MS0 gives Hf4TaNbSe6Te6 [#1] a density of states within about 0.4 eV of the Fermi level of 0.409 states/eV per atom.
r2SCAN gives HfZr2Ni4As4 [#6] (at the lattice parameters of HfZr2Pd4As4) a density of states within about 0.4 eV of the Fermi level of 0.416 states/eV per atom.
r2SCAN+rVV10 predicts that Cu3Ag6In2 [#12] has a density of states within about 0.4 eV of the Fermi level of 0.277 states/eV per atom.
PBEsol gives SnAl2GeP4 [#42] a density of states within about 0.4 eV of the Fermi level of 0.170 states/eV per atom.
PBEsol predicts that NbWMo2Co12 [#187] has a density of states within about 0.4 eV of the Fermi level of 0.904 states/eV per atom, a spin polarisation near the Fermi level of -3.49 % and a largest spin moment on one atom of 0.260 μB.
r2SCAN predicts that W2Fe6SiGe3 [#107] (biaxially strained by -2.4% in the (001) plane) has a density of states within about 0.4 eV of the Fermi level of 0.575 states/eV per atom, an energy relative to the unstrained cell of 19.90 meV/atom and a mean in-plane stress, positive in tension of -11.53 GPa.
PBEsol predicts that MnFeNi6 [P4/mmm] (+3.6% shear strain between [110] and [001]) has a density of states within about 0.4 eV of the Fermi level of 0.931 states/eV per atom, a spin polarisation near the Fermi level of -16.05 %, a largest spin moment on one atom of 3.177 μB, an energy relative to the unstrained cell of 6.565 meV/atom and a shear stress of 5.393 GPa.
vdW-DF-cx predicts that C13H6Te12 [#2] has a density of states within about 0.4 eV of the Fermi level of 0.121 states/eV per atom.
PBEsol predicts that La2Ir4Si4ON [P4/mmm] has a density of states within about 0.4 eV of the Fermi level of 0.351 states/eV per atom.
r2SCAN predicts that Hf2Zr2Se7Te [Cm] (at 6 GPa) has a density of states within about 0.4 eV of the Fermi level of 0.145 states/eV per atom.
HSE06 gives La4AgSe7 [C2/m] a density of states within about 0.4 eV of the Fermi level of 0.041 states/eV per atom.
rev-vdW-DF2 gives GeSn3S5Te3 [#156] a density of states within about 0.4 eV of the Fermi level of 0.440 states/eV per atom.